Compound & Space group & Theory & Result \\
\hline
AlZnV4N2 & P-6m2 & r2SCAN & mean Bader charge (V) 1.04 e; mean Bader charge (Zn) -0.54 e; mean Bader charge (Al) -0.17 e; mean Bader charge (N) -1.72 e \\
Ru8ScY3 & R3m & r2SCAN & electrons per atom (filled shells, Y 4d) 2.1; band centre from the Fermi level (filled shells, Y 4d) -2.24 eV; electrons per atom (filled shells, Sc 3d) 1.7; band centre from the Fermi level (filled shells, Sc 3d) -1.94 eV; electrons per atom (filled shells, Ru 4d) 7.3; band centre from the Fermi level (filled shells, Ru 4d) -2.49 eV \\